Simulation summary

formula; symmetry; case; method; remark; result
rutile SnO2; P4_2/mnm, #136; palladium incorporated on the tin sublattice, spin state with total moment 0 μB for defect charge 0 and 1 μB for defect charge -1; HISS; such values missed their lab check; "vertical photoionization energy (electron release from charge -1) 2.11 eV; vertical emission energy if radiative (hole capture at charge -1) 1.94 eV"
alpha-quartz SiO2; -; complex formed by interstitial lithium and nitrogen incorporated on the oxygen sublattice, total magnetic moment 1 μB for q = -1 and 0 μB for q = -2, metastable configuration at q = -2; DD-r2SCAN; "one charge is never the lowest (negative U); the pair isn't bound at some charges; such values missed their lab check"; "vertical photoionization energy (electron release from charge -2) 3.77 eV; vertical emission energy if radiative (hole capture at charge -2) 6.81 eV"
tetragonal SrTiO3; I4/mcm; Re on Ti's site, net spin 2 μB at charge +1 and 3 μB at charge 0; r²SCAN; "depends on the cell's size; may include a distortion of the host itself; such energies were too low in their lab check"; "vertical photoionization energy (electron release from charge 0) 1.15 eV; vertical emission energy if radiative (hole capture at charge 0) 1.15 eV"
monoclinic HfO2; P2_1/c, #14; complex formed by an oxygen-site vacancy and calcium incorporated on the hafnium sublattice, O site with Hf coordination number 3 and average bond distance 2.08 Å, supercell moment 1 μB for charge -1, 0 μB for charge -2, metastable atomic arrangement for charge -2; HSE; such energies were too low in their lab check; vertical photoionization energy (electron release from charge -2) 1.68 eV
wurtzite AlN; P63mc; Re on Al's site, net spin 5 μB at charge -1 and 4 μB at charge -2, in a metastable form at charge -2; r²SCAN; such energies were too low in their lab check; "vertical photoionization energy (electron release from charge -2) 1.23 eV; vertical emission energy if radiative (hole capture at charge -2) 3.68 eV"
cubic Y2O3; -; interstitial hydrogen, spin state with total moment 0 μB for defect charge +1 and 1 μB for defect charge 0; r²SCAN; "one charge is never the lowest (negative U); such energies were too low in their lab check"; vertical photoionization energy (electron release from charge 0) 1.66 eV
InP; -; interstitial phosphorus, spin state with total moment 1 μB for defect charge 0 and 0 μB for defect charge -1; r²SCAN; "one charge would lose its carrier to a band; such energies were too low in their lab check"; "vertical photoionization energy (electron release from charge -1) 0.27 eV; vertical emission energy if radiative (hole capture at charge -1) 0.76 eV"
orthorhombic Si2N2O; Cmc2_1, #36; phosphorus incorporated on the silicon sublattice, total magnetic moment 1 μB for q = -2 and 0 μB for q = -3, metastable configuration at q = -2; HSE; "it has rearranged away from the named sites; one charge is never the lowest (negative U); such energies were too low in their lab check"; "vertical photoionization energy (electron release from charge -3) 2.14 eV; vertical emission energy if radiative (hole capture at charge -3) 4.45 eV"
c-BN; -; antisite nitrogen on the boron sublattice, total magnetic moment 1 μB for q = -1 and 0 μB for q = -2, metastable configuration at q = -2; r²SCAN; such energies were too low in their lab check; "vertical photoionization energy (electron release from charge -2) 0.94 eV; vertical emission energy if radiative (hole capture at charge -2) 4.06 eV"
m-ZrO2; -; interstitial nitrogen, total magnetic moment 1 μB for q = +4 and 0 μB for q = +3, metastable configuration at q = +4; DD-r2SCAN; "one charge is never the lowest (negative U); the host also self-traps holes; such values missed their lab check"; vertical photoionization energy (hole release from charge +4) 1.76 eV
ZnO; -; complex formed by an oxygen-site vacancy and magnesium incorporated on the zinc sublattice, spin state with total moment 1 μB for defect charge +1 and 0 μB for defect charge 0; HSE; "one charge is never the lowest (negative U); the pair isn't bound at some charges; such energies were too low in their lab check"; "vertical photoionization energy (electron release from charge 0) 2.14 eV; vertical emission energy if radiative (hole capture at charge 0) 0.40 eV"
rutile TiO2; P4_2/mnm, #136; tungsten incorporated on the titanium sublattice, spin state with total moment 1 μB for defect charge +1 and 2 μB for defect charge 0; HISS; "depends on the cell's size; such values missed their lab check"; vertical photoionization energy (electron release from charge 0) 1.90 eV
hexagonal La2O3; P-3m1; C on La's site, net spin 3 μB at charge +4 and 2 μB at charge +3, in a metastable form at charge +3; HSE; "it has rearranged away from the named sites; the same atoms are lower as another defect; the spin is unsure; the host also self-traps holes; such energies were too low in their lab check"; vertical photoionization energy (hole release from charge +4) 1.52 eV
zinc blende SiGe; -; complex formed by a silicon-site vacancy and antimony incorporated on the silicon sublattice, alloy with ordered site occupancy, spin-only moment 2 μ_B at charge state -1, 1 μ_B at charge state -2; HISS; "the same atoms are lower as another defect; the spin is unsure; it has rearranged away from the named sites; such values missed their lab check"; vertical photoionization energy (hole release from charge -1) 1.30 eV
monoclinic InGaZnO4; P2/m, #10; complex formed by antisite zinc on the gallium sublattice and tungsten incorporated on the indium sublattice, ordered cation arrangement, at the In site with 6 O nearest neighbours, mean distance 2.19 Å, net magnetization 1 μB in charge state +1 and 2 μB in charge state 0, metastable structure in charge state +1; HISS; such values missed their lab check; "vertical photoionization energy (electron release from charge 0) 1.78 eV; vertical emission energy if radiative (hole capture at charge 0) 2.27 eV"
HfZrO4; Pc, #7; carbon incorporated on the oxygen sublattice, initial O site with Hf×2, Zr×2 at ⟨d⟩ = 2.19 Å, final O site after gaining an electron with Hf×2, Zr×2 at ⟨d⟩ = 2.19 Å, spin moment 0 μB at q = +4, 1 μB at q = +3, metastable configuration for q = +3; HSE; "it has rearranged away from the named sites; such energies were too low in their lab check"; vertical photoionization energy (electron release from charge +3) 2.67 eV
alpha-quartz GeO2; -; interstitial hydrogen, spin state with total moment 0 μB for defect charge +1 and 1 μB for defect charge 0; HSE; "one charge is never the lowest (negative U); such energies were too low in their lab check"; "vertical photoionization energy (electron release from charge 0) 2.76 eV; vertical emission energy if radiative (hole capture at charge 0) 2.83 eV"
c-In2O3; -; tellurium incorporated on the oxygen sublattice, spin state with total moment 1 μB for defect charge +1 and 0 μB for defect charge 0; DD-r2SCAN; "one charge is never the lowest (negative U); such values missed their lab check"; vertical photoionization energy (electron release from charge 0) 2.09 eV
β-Ga2O3; C2/m; Ca on Ga's site next to a vacancy of O, on the O site with 3 Ga neighbours at a mean 1.91 Å and the Ga site with 6 O neighbours at a mean 2.00 Å, net spin 0 μB at charge +1 and 1 μB at charge 0; r²SCAN; "one charge is never the lowest (negative U); such energies were too low in their lab check"; vertical photoionization energy (electron release from charge 0) 2.39 eV
β-Si3N4; -; technetium incorporated on the silicon sublattice, spin state with total moment 2 μB for defect charge -5 and 1 μB for defect charge -6; DD-r2SCAN; "an unsure charge correction; such values missed their lab check"; "vertical photoionization energy (electron release from charge -6) 1.47 eV; vertical emission energy if radiative (hole capture at charge -6) 5.48 eV"
GaP; -; phosphorus-site vacancy, spin state with total moment 0 μB for defect charge -1 and 1 μB for defect charge -2; HSE; "one charge is never the lowest (negative U); such energies were too low in their lab check"; "vertical photoionization energy (electron release from charge -2) 0.47 eV; vertical emission energy if radiative (hole capture at charge -2) 1.78 eV"
3C-SiC; -; iridium incorporated on the silicon sublattice, spin state with total moment 0 μB for defect charge +1 and 1 μB for defect charge 0; r²SCAN; such energies were too low in their lab check; "vertical photoionization energy (electron release from charge 0) 0.46 eV; vertical emission energy if radiative (hole capture at charge 0) 1.26 eV"
cubic Sc2O3; Ia-3, #206; zirconium incorporated on the scandium sublattice, Sc site with 6 O ligands, mean bond length 2.12 Å, net spin moment 0 μB when the charge is +1 and 1 μB when it is 0; HSE; "one charge is never the lowest (negative U); such energies were too low in their lab check"; "vertical photoionization energy (electron release from charge 0) 1.82 eV; vertical emission energy if radiative (hole capture at charge 0) 3.89 eV"
rhombohedral perovskite LaAlO3; -; nitrogen incorporated on the oxygen sublattice, total magnetic moment 1 μB for q = +2 and 2 μB for q = +1, metastable configuration at q = +1; DD-r2SCAN; "one charge is never the lowest (negative U); such values missed their lab check"; "vertical photoionization energy (electron release from charge +1) 2.69 eV; vertical emission energy if radiative (hole capture at charge +1) 3.56 eV"